DFT results

With DFT-LDA, we obtain for t-Hf0.25Zr0.75O2:Al (P42/nmc) with 6.25% Al on the cation sublattice and 1.56% charge-compensating V_O on the O sublattice (unstressed, disorder represented by a single Zr23Hf7Al2O63 quasirandom cell) (remark: the same calculation in r2SCAN+rVV10 missed its lab check) an energy referenced to the polar Pca21 structure of -5.1 meV per formula unit.
Calculations on an ordered monolayer of the phosphonic acid C18H39O3P (R-PO(OH)2 → RPO3H* + H*, R = octadecyl, H* on a surface anion) on pristine RuO2(110) (areal density 5.1 nm⁻², 2-molecule supercell) with r2SCAN+rVV10 on rev-vdW-DF2 geometries (remark: not checked against measurements; r2SCAN+rVV10's magnetism here may be an artefact) yield a Φ_bare of 5.61 eV.
Calculations on a surface W atom (bonded to 10 W, and to C and Ru of the adsorbate; 0.1 Å above the adsorbate-free surface's top heavy atom) beside intact adsorbed RuCp2 on bare W(110) (coverage 0.88 per nm²) with r2SCAN+rVV10 (remark: partly dissociated, with a bond stretched by over 18%) yield a lower end of the W–W bond-length range of 2.74 angstrom, a d_max(W–W) of 3.20 angstrom, a substrate–adsorbate bond distance d(W–C) of 2.78 angstrom and a substrate–adsorbate bond distance d(W–Ru) of 2.89 angstrom.
Calculations on a Zn atom (bonded to 5 O at 1.98 to 2.20 Å) in amorphous multicomponent oxide with In, Ga and Zn cations in a mole ratio of 2:1:2 (quenched sample no. 5, free of defects) with HSE06 on r2SCAN geometries (remark: such values missed their lab check; a learned potential made the glass) yield a ⁶⁷Zn quadrupolar coupling constant C_Q of 19.3 MHz.
With B3LYP-D4/C-PCM, we obtain for the intermediate in the aqueous oxidation of the Si-Si bond of SiH2(SiH3)-SiH3 (a cluster model of silicon) by HO2⁻ (1 further explicit water, etchant at 1 mol/L, multistep oxidation; at this point: with the bond whole) a Si-Si bond distance (bond to the leaving group) of 2.370 angstrom.
With HSE06 hybrid DFT, we obtain for Li substituting for Al adjacent to Be substituting for Al in AlN (minimum-energy configuration at every charge state) (remark: not checked against measurements) a lowest principal elastic dipole moment at charge -1 and EF = Ev (positive sign: defect expands the lattice) of -8.1 eV, an elastic dipole P_mid (intermediate eigenvalue, positive for outward expansion of the crystal), charge -1, EF = VBM of 3.6 eV and a largest elastic dipole eigenvalue at charge -1, Fermi energy at the valence-band maximum (positive if the lattice expands) of 5.7 eV.
Calculations on the reaction N2H4* → 2 NH2* on Mo(321) precovered with 3.0 (CH3)3CN per nm² (1.67 nm² cell) with rev-vdW-DF2 (remark: not checked against measurements; the layer has a lower arrangement that the search missed; the search may have missed a lower arrangement of the layer) yield an energy of reaction with all species adsorbed separately of -3.32 eV.
With ωB97M-V//ωB97X-D3(BJ), we obtain for the gas-phase insertion Si(CH3)3(N(CH3)2) + SiHCl → CH3N(CH3)Si(CH3)2SiHClCH3 (remark: this method missed its lab check on activation energies) an enthalpy of the singlet transition state relative to the separated reactants at 298 K of 50.9 kJ/mol.